Computed values

When pristine a-InGaZnO4 after adsorption of 5.2 H/nm² (lateral cell area of 1.16 nm²) is calculated with rev-vdW-DF2//r²SCAN+rVV10 (remark: a rebuilt layer, which a real surface needn't reach; one patch of a glass that a learned potential made), the shift of the vacuum level from the unmodified surface (against the potential deep in the slab) is -0.98 eV.